Crystal & Symmetry & Case & Method & Remark & Ideal strength in uniaxial strain (estimated at r2SCAN's peak strain) [GPa] \\
\hline
silicon carbide & F-43m & uniaxial deformation normal to the (110) planes, Poisson effect suppressed & HSE06 on r2SCAN geometries & not checked against measurements & 60.5 \\